We ran DFT (LDA) on a (001) thin film of ZrNb2Mo2 (~9 Å thick, indexed on the ordered crystal's axes, outermost Mo replaced by W) and found that its work function Φ is 4.76 eV.
When the (100) surface of tetragonal Ag8As (space group I4/mmm, No. 139) (t_film = 13.0 Å) is calculated with DFT-HSE06, the work function Φ is 4.03 eV.
When the (0001) surface of hexagonal In2Se (space group P63/mmc, No. 194) (t_film = 22.5 Å) is calculated with DFT (LDA), the work function Φ is 3.78 eV.
We ran DFT-PBEsol on the (11-20) surface of rhombohedral Rb4PtAs2 (space group R-3m, No. 166) (t_film = 11.6 Å) and found that its work function Φ is 2.19 eV.
When the (0001) surface of PtPd3Bi8 (space group R-3) (7.8 Å film) is calculated with DFT-r2SCAN, the work function Φ is 4.13 eV.
We ran mBEEF on a (001) film of VFe2Pt2 (about 8 Å thick ({110} on the underlying tetragonal axes)) (remark: doubtful) and found that its work function Φ is 4.82 eV.
We ran BEEF-vdW on a (10-10) thin film of YRhZn (~12 Å thick, indexed on the ordered crystal's axes, outermost Rh replaced by Ir) and found that its work function Φ is 3.32 eV.
We ran DFT-r2SCAN on the (100) surface of tetragonal YTi2Al4 (space group I4/mmm, No. 139) (t_film = 6.8 Å) and found that its work function Φ is 4.44 eV.
We ran DFT (LDA) on the (010) surface of orthorhombic LaCo2Zn5 (space group Immm, No. 71) (t_film = 7.2 Å) and found that its work function Φ is 4.26 eV.
When the (11-20) surface of rhombohedral Mn3Co3Si2 (space group R3m, No. 160) (t_film = 7.9 Å) is calculated with HSE03, the work function Φ is 4.34 eV.
We ran DFT (LDA) on a sheet of Nb3Se2 and found that its work function Φ is 4.28 eV.
We ran DFT-HSE06 on the (100) surface of orthorhombic CaCu2GaGe (space group Imm2, No. 44) (t_film = 12.0 Å) and found that its work function Φ is 3.41 eV.
When a (11-20) thin film of IrCu3Al6 (slab thickness of about 8 Å) is calculated with DFT-PBEsol, the work function Φ is 4.68 eV.
We ran DFT-r2SCAN on the (100) surface of orthorhombic TaSn2 (space group Fddd, No. 70) (t_film = 4.2 Å) and found that its work function Φ is 4.15 eV.
We ran r2SCAN+SOC on the (110) surface of V4MoIr5 (space group P4/mmm) (3.9 Å film) and found that its work function Φ is 4.71 eV.
We ran DFT (LDA) on the (110) surface of tetragonal Sc2Zr2Ag (space group I4/mmm, No. 139) (t_film = 9.0 Å) and found that its work function Φ is 3.71 eV.
When the (010) surface of Ti6WIr5 (space group Cmmm) (19.3 Å film) is calculated with r2SCAN+D3(BJ)-ATM+SOC, the work function Φ is 4.53 eV.
When the (11-20) surface of hexagonal YAuSi (space group P-6m2, No. 187) (t_film = 10.7 Å) is calculated with DFT (LDA), the work function Φ is 4.40 eV.
When the (101) surface of PdNi2Al3 (space group P4/mmm) (5.5 Å film) is calculated with DFT-PBEsol, the work function Φ is 4.43 eV.
When the (11-20) surface of Y4PtZn2Al (space group R-3m) (5.0 Å film) is calculated with r2SCAN+SOC, the work function Φ is 3.17 eV.
When a (100) thin film of YbCu2Si2 (thickness ≈ 8 Å, Ag substituted for the outermost Cu) is calculated with DFT-PBEsol, the work function Φ is 4.35 eV.
We ran DFT-HSE06 on the (11-20) surface of hexagonal ordered ZnW0.5Mo0.5N2 (space group P-6m2, No. 187) (t_film = 7.2 Å) (remark: doubtful: the run may have ended in a false, metastable or unconverged electronic or spin state) and found that its work function Φ is 3.95 eV.
We ran DFT-r2SCAN on the (11-20) surface of rhombohedral TaVMoC2 (space group R3m, No. 160) (t_film = 6.0 Å) and found that its work function Φ is 3.88 eV.
When the (11-20) surface of rhombohedral BaPd2Au (space group R-3m, No. 166) (t_film = 11.6 Å) is calculated with SCAN+rVV10, the work function Φ is 3.70 eV.